Sc3Hf6Co8 (I4/mmm), neutral Sc vacancy / DFT (r2SCAN) / vacancy-induced change in total magnetic moment -2.56 μB
bixbyite In2O3 (Ia-3), neutral oxygen monovacancy (V_O) / DFT (r2SCAN) / vacancy-induced change in total magnetic moment 0.00 μB